Calculated properties

Calculations on the recoil ejection of H2O from the surface of rearranged form of bare monoclinic HfO2(001), then modified (added HCl: 11.4 per nm²) (single trajectory, recoil energy 1.796 eV, whole H₂O group kicked along the outward surface normal, 1 O–Hf bond to the surface, group's O atom 2.31 Å below the topmost atom, 1.06 nm² cell, 0 K) with r²SCAN molecular dynamics (remark: may be off, as the trajectory didn't conserve energy well) yield a force pulling the H2O back (at 11.8 fs) of 0.61 eV/Å, a force pulling the H2O back (at 25.3 fs) of 0.83 eV/Å, a force pulling the H2O back (at 40.3 fs) of 0.79 eV/Å, a force pulling the H2O back (at 59.8 fs) of 0.53 eV/Å, a force pulling the H2O back (at 85.3 fs) of 0.32 eV/Å and a force pulling the H2O back (at 119.8 fs) of 0.12 eV/Å.